α-cristobalite SiO2(101) slab terminated by 2.4 Me3SiO and 2.4 OH groups per nm² of surface, surface C atom (bonded to 3 H, and to O of the adsorbate; 0.2 Å below the adsorbate-free surface's top heavy atom) beside reacted O3 (turned into CH3O3 (with CH3 from the slab, on Si)), surface concentration Γ = 0.61 nm⁻² by r2SCAN+rVV10 (remark: one of several forms of this termination; other products may be lower) => carbon–hydrogen bond length 1.09 Å, carbon–oxygen bond distance to the adsorbate 1.43 Å